First-principles data

AgPd2AuO4 (space group P2/m) by r2SCAN meta-GGA → number of electrons in occupied 4d states per Ag atom 9.8, occupied Ag 4d band center relative to the Fermi level -2.98 eV, number of electrons in occupied 4d states per Pd atom 8.2, occupied Pd 4d band center relative to the Fermi level -3.50 eV, number of electrons in occupied 5d states per Au atom 9.4, occupied Au 5d band center relative to the Fermi level -3.51 eV
K3Ce2ZrSe6 (space group C2/m, no. 12) by r²SCAN+rVV10 → number of electrons in occupied 3p states per K atom 6.0, centroid of the occupied K 3p PDOS (E_VBM = 0) -15.03 eV, number of electrons in occupied 5d states per Ce atom 1.8, number of electrons in occupied 4f states per Ce atom 1.3, centroid of the occupied Ce 4f PDOS (E_VBM = 0) -0.56 eV, number of electrons in occupied 4d states per Zr atom 2.7
MgSiF6 (magnesium hexafluorosilicate) (space group P-31c, no. 163) by r2SCAN meta-GGA → number of electrons in occupied 3p states per Si atom 0.6, centroid of the occupied Si 3p PDOS (E_VBM = 0) -4.25 eV, number of electrons in occupied 2p states per F atom 5.7, centroid of the occupied F 2p PDOS (E_VBM = 0) -1.94 eV
RbBaScSi3O9 (space group P2_1/c, no. 14) by r2SCAN meta-GGA → number of electrons in occupied 3p states per Si atom 0.9, centroid of the occupied Si 3p PDOS (E_VBM = 0) -3.98 eV, number of electrons in occupied 2p states per O atom 5.2, centroid of the occupied O 2p PDOS (E_VBM = 0) -2.17 eV
Ti5N2 (space group C2/c, no. 15) by r2SCAN meta-GGA → number of electrons in occupied 3d states per Ti atom 2.8, occupied Ti 3d band center relative to the Fermi level -1.69 eV, number of electrons in occupied 2p states per N atom 4.2, occupied N 2p band center relative to the Fermi level -5.18 eV
Sc3Ag2In3 (space group P-62m, no. 189) by r2SCAN meta-GGA → number of electrons in occupied 5p states per In atom 2.5, occupied In 5p band center relative to the Fermi level -2.59 eV
C4H15N5O5S (space group P-1, no. 2) by r²SCAN+rVV10 → number of electrons in occupied 2p states per N atom 3.8, centroid of the occupied N 2p PDOS (E_VBM = 0) -5.01 eV, number of electrons in occupied 3p states per S atom 1.2, centroid of the occupied S 3p PDOS (E_VBM = 0) -5.65 eV
Ni12AgSb3 (space group P4/mmm) by r2SCAN meta-GGA → number of electrons in occupied 5p states per Sb atom 3.5, occupied Sb 5p band center relative to the Fermi level -5.44 eV